DFT results

Ag5Co (Cmmm) by DFT-PBEsol (remark: not the ground state) → longitudinal sound velocity vl (polycrystalline) 4.118 km s⁻¹, S-wave velocity of the polycrystalline material 1.926 km s⁻¹, Debye temperature from elastic constants 257.6 K
NiYP (P6_3/mmc) by DFT-r2SCAN → formation energy from the elements -1.34 eV/atom
LuScTe2BrCl (Pmm2) by HSE06+D3 → computed minimum direct band gap 1.722 eV
Fe2SrO6 (P-31m) by SevenNet-l3i5 (machine-learned potential) (remark: not the ground state) → volume per atom 13.0 Å³/atom
ordered In0.2Ga0.8P0.4As0.6 (R3m), at a pressure of 1 GPa by PBEsol+D3(BJ) → computed minimum direct band gap 0.546 eV
C15 Co2Ta (Fd-3m) by DFT-r2SCAN → density of states N(E) averaged over approximately EF ± 0.4 eV 1.000 states/eV per atom, spin polarization near the Fermi level 5.58 %, largest atomic spin magnetic moment 1.502 Bohr magnetons
Al5Ti (R-3c) by DFT-r2SCAN → formation energy from the elements -0.22 eV/atom
MgZrIrIn (F-43m), -1.5% biaxial strain in the (001) plane by PET-OMat-S (machine-learned potential) → volume per atom 18.1 Å³/atom